Computed values

(001) TiNb2Ru6Al3 surface (space group Immm), 12.9 Å thick film / DFT-HSE06 / work function: 4.54 eV
(11-20) La2PtAl surface (space group R3m), 13.6 Å thick film / HSE12 / work function: 3.28 eV